r2SCAN predicts that an O atom (bonded to 2 In, 1 Ga and 1 Zn; to 1 In, 1 Ga and 1 Zn without the defect; 2.78 Å from the defect) at an O vacancy holding two H (charge 0; as two H on metals; the missing O was bonded to 3 In and 1 Zn; nearest metals In at 2.1 Å, In at 2.3 Å, Zn at 2.3 Å, In at 2.4 Å and Zn at 2.9 Å) in am-InGaZnO4 (remark: such values missed their lab check; a learned potential made the glass; includes a lasting rearrangement of the glass) has a quadrupole coupling C_Q of ¹⁷O of -2.01 MHz and a field-gradient asymmetry η of 0.87.